DFT results

According to GGA-PBEsol, PtAu2Ga3 (C2) has an Au–neighbour distance averaged over the 8 closest atoms of 2.750 Å and a Pt–neighbour distance averaged over the 8 closest atoms of 2.697 Å.